Simulation summary

Q: What does ωB97M-V/SMD//B3LYP-D4 give for the first transition state in the aqueous cleavage of the Si-N bond of Si(NH2)2(OH)-NHSiH3 (a cluster model of silicon nitride) by HF with acetic acid (3 further explicit waters, etchant at 1 mol/L, its parts already together, associative path; at this point: Si-F forms)?
A: The Si-F Wiberg bond order (forming bond) is 0.16.